{"compound": "chromium iridium bromide CrIrBr6", "space_group": "C2", "method": "r2SCAN+U+rVV10", "mean atomic volume [Å3/atom]": 26}